Simulation summary

Task: estimate the RPBE result for Mo occupying Si sites at a symmetric tilt boundary in C11b MoSi2 (boundary plane (112), tilt axis [1-10]) (1.22 solute atoms per nm²) (remark: not checked against measurements).
Answer: segregation energy at the most favorable site relative to the corresponding bulk MoSi2 site, negative if segregating -2.56 eV